Simulation summary

Formula  Method  Remark  Shortest adsorbate-to-substrate O–Ni bond distance [angstrom]  Maximum C-C bond length within the adsorbate [angstrom]  Length of the longest C-O bond within the adsorbed species [angstrom]  d(O–Si) in the adsorbate [angstrom]  Length of the longest Si-H bond within the adsorbed species [angstrom]
SiH3OC(CH3)(CHC(CH3)(O)) adsorbed on Ni(111)  rev-vdW-DF2  a lower, chelated state may have been missed; some starts fell apart, so it may be short-lived  1.94  1.50  1.35  1.68  1.49